{"formula": "In2Al2AsSb3", "sg": "P3m1", "case": "(11-20) surface, 4.4 Å film", "xc": "r2SCAN", "average nearest-neighbour interatomic distance [Å]": 2.588, "separation of the film's two opposite outermost atomic planes [Å]": 3.070, "shortest interatomic distance [Å]": 2.408}
{"formula": "Sc₂ZrGaN", "sg": "P4/mmm", "case": "neutral Sc self-interstitial (Scᵢ), 40 atoms per supercell", "xc": "PBEsol", "average DOS within approximately ±0.4 eV of the Fermi level [states/eV per atom]": 0.582}